Computed values

Within PBEsol, (Sr, Ge) co-doped layered hexagonal GaN with 16.7% Sr and 16.7% Ge on the cation sites, layers held flat (stress-free, one quasi-random Ga32Sr8Ge8N48 cell) (remark: the same calculation in HSE06 missed its lab check) is found to have a calculated band gap (counting any defect levels) of 0.50 eV.
Within HSE06 on r2SCAN+rVV10 geometries, Nb,N-codoped polar orthorhombic ZrO$_{2}$ (Pca2₁) with Nb on 6.25% of cation sites and N on 3.12% of anion sites (stress-free, one quasi-random Zr30Nb2O62N2 cell, uniform polarization reversal with oxygen crossing the cation planes, through Pbcm) is found to have a calculated band gap (at the transition state) of 4.58 eV.
a bilayer of α-In2Se3-type Al2Se3 (fourfold side down) in AbBcA CbBaC stacking (sites lettered from the bottom, anions in capitals) was studied in HSE06 on r2SCAN+rVV10 geometries (remark: not checked against measurements), where its calculated band gap equals 0.43 eV.
Within HSE06 on r2SCAN+rVV10 geometries, Hf$_{0.75}$Zr$_{0.25}$O$_{2}$ in the tetragonal P42/nmc structure with Ba replacing 6.25% of the cations, charge-balanced by vacancies on 3.12% of the O sites (stress-free, one quasi-random Hf23Zr7Ba2O62 cell) (remark: not checked against measurements; the tetragonal cell is distorted, and is tetragonal only on average) is found to have a calculated band gap (counting any defect levels) of 5.61 eV.